At the r²SCAN+U level, TaGaMnO6 (P42nm) shows a Mn-site V_zz of -0.53 ×10²¹ V/m², an asymmetry parameter η of the Mn EFG tensor of 0.13, an abs(C_Q) for Mn of 4.23 MHz, a highest nuclear quadrupole resonance frequency of manganese of 1.26 MHz, a Ga-site V_zz of -1.57 ×10²¹ V/m² and an asymmetry parameter η of the Ga EFG tensor of 0.31. At the GW (G0W0@r²SCAN) level, bridgmanite (magnesium metasilicate) shows a calculated minimum direct energy gap of 9.62 eV, a quasiparticle residue at the top of the valence band of 0.82 and a QP renormalization factor Z_CBM of 0.86. In the lab, MgSiO3 (enstatite, Pbca) shows a band gap of 8.8 eV (300 K, normal-incidence specular reflectance).